Task: estimate the transition-state theory on r2SCAN+rVV10 result for the reaction O-H* + HfCl4 → O-HfCl3* + HCl at a full inhibitor layer of aniline (bound by aniline + OH* → C6H6N* + H2O; 4.2 per nm²), less one molecule per cell, on amorphous HfO2 with 6.7 OH/nm² (1.19 nm² supercell, gas pressure 10 Pa) (remark: not checked against measurements; from a constrained structure, not a true saddle; one patch of a glass that a learned potential made; the top may be a constrained point on the way into the layer; with estimated vibrations).
Answer: Arrhenius activation energy of the reaction from the adsorbed state (250 °C) 0.39 eV, log10 of the prefactor of the reaction from the adsorbed state in s⁻¹ (250 °C) 13.5, log10 of the rate constant of the reaction from the adsorbed state in s⁻¹ (250 °C) 9.7 and log10 of the reaction probability per collision (250 °C) -2.2

Task: estimate the transition-state theory on optB88-vdW//r2SCAN+rVV10 result for the reaction [C4H9S]* + HfCl4 → Cl* + [C4H9S]HfCl3 at a full inhibitor layer of butanethiol (bound by BuSH → C4H9S* + ½ H2; 5.9 per nm²) on bare Mo(110) slab (1.54 nm² supercell, gas pressure 10 Pa) (remark: not checked against measurements; from a constrained structure, not a true saddle; the top may be a constrained point on the way into the layer; with estimated vibrations).
Answer: Arrhenius activation energy of the reaction from the adsorbed state (250 °C) 3.28 eV, log10 of the rate constant of the reaction from the adsorbed state in s⁻¹ (250 °C) -19.6 and log10 of the reaction probability per collision (250 °C) -32.9